{"formula": "AlSb (space group F-43m) doped with C to 1.1×10²¹ cm⁻³ (6.25% substitution of Sb)", "case": "periodic array of neutral dopants, at the undoped r2SCAN+rVV10 lattice, no spin-orbit coupling", "xc": "HSE06 on r2SCAN geometries", "remark": "not checked against measurements", "conduction valley offset ΔEL from the band edge (undoped host) [eV]": 0.191, "height of the zone-center valley above the bottom of the conduction band in the pure host [eV]": 0.524}
{"formula": "ZnTe (F-43m) with P on 6.25% of the Te sites (1.1×10²¹ cm⁻³)", "case": "periodic array of neutral dopants, at the undoped r2SCAN+rVV10 lattice, no spin-orbit coupling", "xc": "TASK on r2SCAN geometries", "remark": "not checked against measurements", "conduction valley offset ΔEL from the band edge (undoped host) [eV]": 0.263, "doping-induced change in the conduction valley offset EL − Ec [eV]": 0.024}
{"formula": "selenium-doped GaP (F-43m) with a dopant concentration of 7.7×10²⁰ atoms/cm³ (3.12% of the phosphorus replaced)", "case": "periodic array of neutral dopants, at the undoped r2SCAN lattice, no spin-orbit coupling", "xc": "TASK on r2SCAN geometries", "remark": "not checked against measurements", "conduction valley offset ΔEL from the band edge (undoped host) [eV]": 0.232, "doping-induced change in the conduction valley offset EL − Ec [eV]": 0.042, "height of the zone-center valley above the bottom of the conduction band in the pure host [eV]": 0.797, "conduction valley shift (EΓ − Ec)_doped − (EΓ − Ec)_undoped [eV]": -0.018}
{"formula": "SiGe (F-43m) with Mn on 3.12% of the Si sites (7.3×10²⁰ cm⁻³)", "case": "ordered alloy, periodic array of neutral dopants, at the undoped r2SCAN lattice, no spin-orbit coupling", "xc": "LAK on r2SCAN geometries", "remark": "not checked against measurements; its carriers are neither clearly free nor bound", "conduction valley offset ΔEL from the band edge (undoped host) [eV]": 0.451, "doping-induced change in the conduction valley offset EL − Ec [eV]": 0.028}